Crystal & Case & Theory & Remark & Result \\
\hline
(2×1)-reconstructed Si$_{0.5}$Ge$_{0.5}$(100) surface with each dimer atom terminated by one hydrogen atom & etch step (*GeH)(*Si)2SiH + HF(g) → (*GeH)(*Si)SiHF + *SiH (HF breaking the Si-Si back bond), Si site with initial bond lengths Si–H 1.49 Å, Si–Si 2.35 and 2.36 Å, Si–Ge 2.46 Å, cleavage of the 2.36 Å bond, 1.22 nm² surface cell & HSE06-D3(BJ)//r2SCAN+rVV10 with a ωB97M-V cluster correction & r2SCAN+rVV10 missed its lab check on barriers; one random arrangement of the alloy & energy barrier from the adsorbed reactants to the transition state 1.81 eV; ΔE‡ measured from the separated reactants 1.61 eV; reverse activation barrier 2.26 eV \\
Si(100)-(2×1) slab fully H-capped at the dimers, one H per dimer atom & etch step Cl2(g) → Cl (on its neighbour Si) + Cl (on the site's own Si), with the surface's Si-Si (the named bond) parted (the first reaction of Cl2 near the Si-Si dimer bond of (*Si)2(*SiH)SiH), lateral cell area of 1.18 nm² & r2SCAN+rVV10 & this method missed its lab check on barriers; another bond may react more easily & intrinsic activation energy (relative to the adsorbed reactant) 0.29 eV; energy of the TS referenced to the separated reactants 0.09 eV; reverse activation barrier, E$_{a}$,rev 3.58 eV; effective barrier, defined as the largest rise from any state to a later state 0.29 eV \\
amorphous Al2O3 & reaction Al-O + H2 → Al-H + H-O of one molecule with one Al-O bond, at one 1.83 Å bond picked for a low transition state and for a low product, with the attacked Al bonded to 5 O, and the leaving O to 3 Al at angles of 118° and 148° to the bond & r2SCAN on r2SCAN+rVV10 geometries & barely checked against measurements; a learned potential made the glass; other bonds change too; probably about 0.2 eV too low, to judge by coupled cluster on molecules; the search is unsure in glasses with a metal & activation barrier ΔE‡ referenced to the molecule's most stable precursor state at the bond 0.29 eV \\
GaN (10$\bar{1}$0) surface, otherwise clean & reaction In(CH3)3(g) + NH2* → NH(In(CH3)2)* + CH4(g) (exchange with a surface group; the two bonds swap partners) at a surface Ga atom, H on an adjacent N, 1.32 nm² surface cell & ωB97M-V//r2SCAN+rVV10 & not checked against measurements; a lower path may exist; other bonds change too & E$_{a}$ from the start of the path 2.20 eV; apparent barrier referenced to separated reactants 0.23 eV; reverse barrier from the adsorbed products 2.68 eV \\